DFT results

formula	system	theory	remark	mixing enthalpy ΔH_mix with respect to Sb₂Te₃ and Sb₂S₃ in the same 2D structure [meV/atom]
Sb₂Te₂S	2D form	HSE06+D3(BJ)	doubtful: it includes the strain energy of another functional's geometry	18.46
Sb₈TeS₁₁	2D form	r²SCAN	doubtful: it includes the strain energy of another functional's geometry	21.40